| Compound | Space group | System | Functional | Remark | Result |
|---|---|---|---|---|---|
| AlCV2 | P6_3/mmc, No. 194 | W diffusion by exchange with a vacancy, on Al's site, paired with a vacancy of Al | r²SCAN | this method missed its lab check; diffusion in real samples may be far faster | equilibrium-vacancy diffusion activation energy with μ_Al set to bulk Al 4.50 eV |
| Al3Ni2 | P-3m1, No. 164 | Si diffusion by exchange with a vacancy, on Ni's site, paired with a vacancy of Ni, rich limits set by the pure elements or spontaneous vacancies, ignoring other compounds | optB86b-vdW on r2SCAN geometries | the same calculation in r2SCAN missed its lab check; the whole cell distorts, so it may depend on the cell's size; an upper bound; diffusion in real samples may be far faster | activation energy for diffusion including vacancy formation in the nickel-rich limit 4.42 eV; activation energy for diffusion including vacancy formation in the aluminum-rich limit 2.87 eV |
| HfC | Fm-3m | Cd migration by the vacancy mechanism, on C's site, paired with a vacancy of C, rich limits set by the pure elements or spontaneous vacancies, ignoring other compounds | optB86b-vdW on r2SCAN geometries | the same calculation in r2SCAN missed its lab check; diffusion in real samples may be far faster | activation energy for diffusion including vacancy formation in the hafnium-rich limit 3.64 eV; activation energy for diffusion including vacancy formation in the carbon-rich limit 5.06 eV |
| SiTi | Pnma, No. 62 | Ge diffusion by exchange with a vacancy, on Si's site, paired with a vacancy of Si, axes b < c < a, rich limits set by the pure elements or spontaneous vacancies, ignoring other compounds | optB86b-vdW on r2SCAN geometries | the same calculation in r2SCAN missed its lab check; diffusion in real samples may be far faster | activation energy for diffusion including vacancy formation in the titanium-rich limit 4.00 eV; activation energy for diffusion including vacancy formation in the silicon-rich limit 5.54 eV |
| HfN | Fm-3m, No. 225 | In diffusion by exchange with a vacancy, on Hf's site, paired with a vacancy of Hf, rich limits set by the pure elements or spontaneous vacancies, ignoring other compounds | optB86b-vdW on r2SCAN geometries | the same calculation in r2SCAN missed its lab check; diffusion in real samples may be far faster | activation energy for diffusion including vacancy formation in the hafnium-rich limit 6.10 eV; activation energy for diffusion including vacancy formation in the nitrogen-rich limit 4.44 eV |
| RuAl | Pm-3m | Y migration by the vacancy mechanism, on Al's site, paired with a vacancy of Al, rich limits set by the pure elements or spontaneous vacancies, ignoring other compounds | optB86b-vdW on r2SCAN geometries | the same calculation in r2SCAN missed its lab check; a structure wasn't relaxed in its final electronic state; an upper bound; the vacancy wasn't relaxed in its final electronic state; diffusion in real samples may be far faster | activation energy for diffusion including vacancy formation in the ruthenium-rich limit 5.23 eV; activation energy for diffusion including vacancy formation in the aluminum-rich limit 6.49 eV |
| AlRh | Pm-3m, No. 221 | Y diffusion by exchange with a vacancy, on Al's site, paired with a vacancy of Al, rich limits set by the pure elements or spontaneous vacancies, ignoring other compounds | PBEsol on r2SCAN geometries | the same calculation in r2SCAN missed its lab check; an upper bound; diffusion in real samples may be far faster | activation energy for diffusion including vacancy formation in the rhodium-rich limit 1.93 eV; activation energy for diffusion including vacancy formation in the aluminum-rich limit 3.87 eV |
| CNb | Fm-3m, No. 225 | Pt diffusion by exchange with a vacancy, on C's site, paired with a vacancy of C, rich limits set by the pure elements or spontaneous vacancies, ignoring other compounds | r²SCAN | this method missed its lab check; diffusion in real samples may be far faster | activation energy for diffusion including vacancy formation in the niobium-rich limit 3.15 eV; activation energy for diffusion including vacancy formation in the carbon-rich limit 3.21 eV |
| Re | P6_3/mmc, No. 194 | Hf diffusion by exchange with a vacancy, on Re's site, paired with a vacancy of Re | r²SCAN | this method missed its lab check on differences between solutes | diffusion activation energy at the equilibrium vacancy concentration 4.39 eV; activation energy of diffusion at a fixed vacancy concentration 1.14 eV |
| ScAl | Pm-3m | Sn migration by the vacancy mechanism, starting from Sn on Sc's site and a vacancy of Sc, whose lowest pair has Sn moved to Al's site, rich limits set by the pure elements or spontaneous vacancies, ignoring other compounds | optB86b-vdW on r2SCAN geometries | the same calculation in r2SCAN missed its lab check; the whole cell distorts, so it may depend on the cell's size; may not be converged with the cell's size; an upper bound; diffusion in real samples may be far faster | activation energy for diffusion including vacancy formation in the scandium-rich limit 2.06 eV; activation energy for diffusion including vacancy formation in the aluminum-rich limit 1.11 eV |
| AlOs | Pm-3m, No. 221 | Mn diffusion by exchange with a vacancy, on Os's site, paired with a vacancy of Os, rich limits set by the pure elements or spontaneous vacancies, ignoring other compounds | RPBE on r2SCAN geometries | the same calculation in r2SCAN missed its lab check; an upper bound; diffusion in real samples may be far faster | activation energy for diffusion including vacancy formation in the osmium-rich limit 3.97 eV; activation energy for diffusion including vacancy formation in the aluminum-rich limit 3.24 eV |
| AlMo3 | Pm-3n, No. 223 | Y diffusion by exchange with a vacancy, on Mo's site, paired with a vacancy of Mo, rich limits set by the pure elements or spontaneous vacancies, ignoring other compounds | RPBE on r2SCAN geometries | the same calculation in r2SCAN missed its lab check; diffusion in real samples may be far faster | activation energy for diffusion including vacancy formation in the molybdenum-rich limit 5.78 eV; activation energy for diffusion including vacancy formation in the aluminum-rich limit 5.47 eV |
| Os | P6_3/mmc, No. 194 | Sn diffusion by exchange with a vacancy, on Os's site, paired with a vacancy of Os | optB86b-vdW on r2SCAN geometries | the same calculation in r2SCAN missed its lab check on differences between solutes | diffusion activation energy at the equilibrium vacancy concentration 5.75 eV; activation energy of diffusion at a fixed vacancy concentration 2.45 eV |
| IrO2 | P4_2/mnm, No. 136 | Sn diffusion by exchange with a vacancy, on Ir's site, paired with a vacancy of Ir, rich limits set by the pure elements or spontaneous vacancies, ignoring other compounds | optB86b-vdW on r2SCAN geometries | the same calculation in r2SCAN missed its lab check; a structure wasn't relaxed in its final electronic state; diffusion in real samples may be far faster | activation energy for diffusion including vacancy formation in the iridium-rich limit 7.62 eV; activation energy for diffusion including vacancy formation in the oxygen-rich limit 4.78 eV |
| B2Zr | P6/mmm, No. 191 | Li diffusion by exchange with a vacancy, on Zr's site, paired with a vacancy of Zr, rich limits set by the pure elements or spontaneous vacancies, ignoring other compounds | PBEsol on r2SCAN geometries | the same calculation in r2SCAN missed its lab check; may not be converged with the cell's size; a lower, disordered structure isn't counted; diffusion in real samples may be far faster | activation energy for diffusion including vacancy formation in the zirconium-rich limit 10.77 eV; activation energy for diffusion including vacancy formation in the boron-rich limit 7.53 eV |
| IrSi | Pnma | Cd migration by the vacancy mechanism, on Si's site, paired with a vacancy of Si, axes b < a < c, rich limits set by the pure elements or spontaneous vacancies, ignoring other compounds | PBEsol on r2SCAN geometries | the same calculation in r2SCAN missed its lab check; an upper bound; diffusion in real samples may be far faster | activation energy for diffusion including vacancy formation in the iridium-rich limit 3.20 eV; activation energy for diffusion including vacancy formation in the silicon-rich limit 4.66 eV |
| NV2 | P-31m, No. 162 | Cr diffusion by exchange with a vacancy, on V's site, paired with a vacancy of V, rich limits set by the pure elements or spontaneous vacancies, ignoring other compounds | optB86b-vdW on r2SCAN geometries | the same calculation in r2SCAN missed its lab check; diffusion in real samples may be far faster | activation energy for diffusion including vacancy formation in the vanadium-rich limit 5.36 eV; activation energy for diffusion including vacancy formation in the nitrogen-rich limit 3.72 eV |
| Ni2Si | Pnma, No. 62 | Fe diffusion by exchange with a vacancy, on Ni's site, paired with a vacancy of Ni, axes b < a < c, rich limits set by the pure elements or spontaneous vacancies, ignoring other compounds | r²SCAN | this method missed its lab check; diffusion in real samples may be far faster | activation energy for diffusion including vacancy formation in the nickel-rich limit 2.41 eV; activation energy for diffusion including vacancy formation in the silicon-rich limit 1.62 eV |
| NZr | Fm-3m, No. 225 | Ir diffusion by exchange with a vacancy, on Zr's site, paired with a vacancy of Zr, rich limits set by the pure elements or spontaneous vacancies, ignoring other compounds | r²SCAN | this method missed its lab check; diffusion in real samples may be far faster | activation energy for diffusion including vacancy formation in the zirconium-rich limit 4.73 eV; activation energy for diffusion including vacancy formation in the nitrogen-rich limit 2.52 eV |
| NiSi2 | Fm-3m, No. 225 | Bi diffusion by exchange with a vacancy, on Si's site, paired with a vacancy of Si, rich limits set by the pure elements or spontaneous vacancies, ignoring other compounds | r²SCAN | this method missed its lab check; an upper bound; diffusion in real samples may be far faster | activation energy for diffusion including vacancy formation in the nickel-rich limit 0.70 eV; activation energy for diffusion including vacancy formation in the silicon-rich limit 0.87 eV |
| Au | Fm-3m, No. 225 | Mo diffusion by exchange with a vacancy, on Au's site, paired with a vacancy of Au | RPBE on r2SCAN geometries | the same calculation in r2SCAN missed its lab check on differences between solutes | diffusion activation energy at the equilibrium vacancy concentration 1.46 eV; activation energy of diffusion at a fixed vacancy concentration 1.17 eV |
| Mo3Si | Pm-3n, No. 223 | Pt diffusion by exchange with a vacancy, on Mo's site, paired with a vacancy of Mo, rich limits set by the pure elements or spontaneous vacancies, ignoring other compounds | PBEsol on r2SCAN geometries | the same calculation in r2SCAN missed its lab check; an upper bound; diffusion in real samples may be far faster | activation energy for diffusion including vacancy formation in the molybdenum-rich limit 4.11 eV; activation energy for diffusion including vacancy formation in the silicon-rich limit 3.61 eV |
| NTa | P-6m2, No. 187 | Ca diffusion by exchange with a vacancy, on Ta's site, paired with a vacancy of Ta, rich limits set by the pure elements or spontaneous vacancies, ignoring other compounds | optB86b-vdW on r2SCAN geometries | the same calculation in r2SCAN missed its lab check; a structure wasn't relaxed in its final electronic state; diffusion in real samples may be far faster | activation energy for diffusion including vacancy formation in the tantalum-rich limit 6.61 eV; activation energy for diffusion including vacancy formation in the nitrogen-rich limit 3.94 eV |
| N3Nb4 | I4/mmm, No. 139 | Re diffusion by exchange with a vacancy, on Nb's site, paired with a vacancy of Nb, rich limits set by the pure elements or spontaneous vacancies, ignoring other compounds | optB86b-vdW on r2SCAN geometries | the same calculation in r2SCAN missed its lab check; diffusion in real samples may be far faster | activation energy for diffusion including vacancy formation in the niobium-rich limit 5.47 eV; activation energy for diffusion including vacancy formation in the nitrogen-rich limit 3.46 eV |
| RuTi | Pm-3m, No. 221 | Os diffusion by exchange with a vacancy, on Ti's site, paired with a vacancy of Ti, rich limits set by the pure elements or spontaneous vacancies, ignoring other compounds | RPBE on r2SCAN geometries | the same calculation in r2SCAN missed its lab check; may not be converged with the cell's size; an upper bound; diffusion in real samples may be far faster | activation energy for diffusion including vacancy formation in the ruthenium-rich limit 4.40 eV; activation energy for diffusion including vacancy formation in the titanium-rich limit 5.89 eV |
| Zr | P6_3/mmc, No. 194 | Ca diffusion by exchange with a vacancy, on Zr's site, paired with a vacancy of Zr | PBEsol on r2SCAN geometries | the same calculation in r2SCAN missed its lab check on differences between solutes | diffusion activation energy at the equilibrium vacancy concentration 2.62 eV; activation energy of diffusion at a fixed vacancy concentration 0.44 eV |
| Al | Fm-3m | Ag migration by the vacancy mechanism, on Al's site, paired with a vacancy of Al | optB86b-vdW on r2SCAN geometries | the same calculation in r2SCAN missed its lab check on differences between solutes | diffusion activation energy at the equilibrium vacancy concentration 1.04 eV; activation energy of diffusion at a fixed vacancy concentration 0.52 eV |
| Si2Ti | Cmcm, No. 63 | Si vacancy (V_Si) diffusion, self-diffusion, axes a < c < b, rich limits set by the pure elements or spontaneous vacancies, ignoring other compounds | optB86b-vdW on r2SCAN geometries | the same calculation in r2SCAN missed its lab check; diffusion in real samples may be far faster | activation energy for diffusion including vacancy formation in the titanium-rich limit 0.74 eV; activation energy for diffusion including vacancy formation in the silicon-rich limit 1.59 eV |
| Ag | Fm-3m, No. 225 | Ru diffusion by exchange with a vacancy, on Ag's site, paired with a vacancy of Ag | optB86b-vdW on r2SCAN geometries | the same calculation in r2SCAN missed its lab check on differences between solutes | diffusion activation energy at the equilibrium vacancy concentration 2.22 eV; activation energy of diffusion at a fixed vacancy concentration 1.27 eV |